formula & space group & case & method & remark & result & measured \\
\hline
MgSiO3 & R3c & - & HSE06 & - & computed band-gap energy 6.81 eV & MgSiO3 (enstatite, Pbca): band gap 8.8 eV (300 K, normal-incidence specular reflectance) \\
phenacite-type Ge₃N₄ & - & - & HSE06 & - & computed band-gap energy 3.64 eV & - \\
Cu₆SbAsSe₈ & Amm2 & - & MACE-MPA-0 (machine-learned potential) & - & volume per atom 22.9 Å³/atom & - \\
PtSn₄ & Ccce & Pd at the Pt position (Pd(Pt)), 16.7% Pd & PBE & - & density of states within about 0.4 eV of the Fermi energy 0.398 states/eV per atom & - \\
LaBC & I4mm & - & r2SCAN & - & volume per atom 19.0 Å³/atom & - \\
ordered Si₂.₅Ge₀.₅N₄ & Cc & Al at the Si position (Al(Si)) (site 2 of 5), 1 in 10 & r2SCAN & doubtful & net spin magnetization integrated over the cell 0.500 μ_B; maximum atom-resolved spin moment 0.180 μ_B & - \\
ordered Bi₂Se₀.₅Te₂.₅ & - & neutral Bi vacancy (V(Bi)) (next to 2 Se and 4 Te) in a sheet, 20-atom cell & PBEsol & - & vertical distance between the top and bottom atoms 7.659 Å & - \\
ZrTa₂C₃ (001) & Immm & 19.3 Å film & PBE & - & ⟨dNN⟩ 2.232 Å; height difference between the highest and lowest nuclei in the film 17.78 Å; shortest interatomic distance d_min 2.116 Å & - \\
MoAl₁₂ (001) & Im3̄ & 11.3 Å film & SevenNet-0 (machine-learned potential) & - & specific surface energy 0.76 J m⁻² & - \\
tetragonal CaC₂ (110) & - & 16.2 Å film & r2SCAN & - & ⟨dNN⟩ 1.695 Å; height difference between the highest and lowest nuclei in the film 13.76 Å; shortest interatomic distance d_min 1.254 Å & - \\
ordered InSe₀.₇₅S₀.₂₅ & P3m1 & neutral S antisite on the Se site (S(Se)) (site 1 of 3), 32-atom cell & LDA & - & computed largest Eg near the Fermi energy 0.238 eV; computed HOMO-LUMO gap 0.238 eV & - \\
FeCoB₂ & Pmc2₁ & - & PBEsol & - & magnetic moment 0.26 μB/atom & - \\
β-Si₃N₄ (0001) & - & 5.9 Å film & PBEsol & - & computed band-gap energy 2.17 eV & bulk Si3N4 (amorphous): band gap 5.0 eV (approximate value) \\
LiTiO₂ & I4₁/amd & - & r2SCAN & - & density of states within about 0.2 eV of the Fermi energy 0.291 states/eV per atom & - \\
CdS & - & film, in (110) orientation,, about 15 Å thick, with Te for the outermost S & PBE & - & VBM depth below vacuum 5.00 eV & - \\
Na₂Be₂O₃ & P2₁/c & Hg at the Na position (Hg(Na)), 1 in 8 & r2SCAN & - & substitutional energy 4.73 eV & - \\
ordered Mg₀.₂₅Zn₀.₇₅SiN₂ & P1 & - & PBEsol & - & Zn–neighbour distance averaged over the 4 closest atoms 2.040 Å & - \\
InAlSb2 & P3m1 & (11-20) surface, 6.7 Å film & SCAN & - & electron affinity 4.49 eV & - \\
ordered Sn₀.₂₅Si₀.₇₅O₂ & C2/m & neutral Si vacancy (V(Si)) (site 2 of 2), 48-atom cell & rVV10 & doubtful: the moment doesn't fit the electron count, so bands are partly filled on this k-mesh & net spin magnetization integrated over the cell 3.889 μ_B; maximum atom-resolved spin moment 0.499 μ_B & - \\
ordered Zr₀.₂Ti₀.₈N & R3̄m & B at the N position (B(N)) (site 1 of 3), 1 in 20 & PBEsol & - & substitutional energy 2.61 eV & - \\
ScAlO₃ (112̄0) & R3̄ & 7.5 Å film & LDA & - & VBM depth below vacuum 6.61 eV & - \\
TiGeSb (100) & P4/nmm & 7.4 Å film & SevenNet-0 (machine-learned potential) & - & specific surface energy 0.98 J m⁻² & - \\
marcasite-type RuSb₂ (010) & Pnnm & 13.3 Å film & PBEsol & - & ⟨dNN⟩ 2.585 Å; height difference between the highest and lowest nuclei in the film 11.99 Å; shortest interatomic distance d_min 2.497 Å & - \\
KNaVF₆ & F4̄3m & Ta at the vanadium position (Ta(V)), 1 in 4 & PBEsol & doubtful & density of states within about 0.4 eV of the Fermi energy 0.360 states/eV per atom; spin polarization P close to the Fermi level 95.89 % & - \\
ordered Ga₀.₂Al₀.₈P₀.₆As₀.₄ (112̄0) & R3m & 3.9 Å film & WC & doubtful: it includes the strain energy of another functional's geometry & specific surface energy 0.75 J m⁻² & - \\
CuOsO3 & R-3c & - & LDA & - & density of states within about 0.4 eV of the Fermi energy 0.700 states/eV per atom & - \\
Ca₂NiH₄ & Cmmm & - & r2SCAN & - & density of states within about 0.4 eV of the Fermi energy 0.289 states/eV per atom & - \\
Zn2SeTe & R3m & (11-20) surface, 4.2 Å film & PET-MAD-S 1.6 (machine-learned potential) & - & specific surface energy 0.30 J m⁻² & - \\
InGaSb2 & Cm & (010) surface, 8.7 Å film & PBE & - & WF 4.29 eV & - \\
PbI₂ & - & 2D form & PBEsol & - & VBM depth below vacuum 6.32 eV & - \\
MgCdZnO₃ & C2/m & - & PBEsol+D3 & doubtful: it includes the strain energy of another functional's geometry & heat of formation -1.72 eV per atom & - \\
ordered Mg₀.₅Zn₀.₅ (001) & C2/m & 18.4 Å film & PBE & - & density of states within about 0.2 eV of the Fermi energy 0.359 states/eV per atom & - \\